DFT results

PBEsol gives the (100) surface plane of MgPt₂SnSr (space group No. 119) (d_slab = 8.7 Å) a density of electronic states g(E) within roughly 0.2 eV on either side of the Fermi level of 0.510 states/eV per atom.